1. V2NbB6 in #166: WC (remark: doubtful: it includes the strain energy of another functional's geometry) ΔH_mix relative to NbB2 (P6/mmm) and VB2 (P6/mmm) 35.68 meV/atom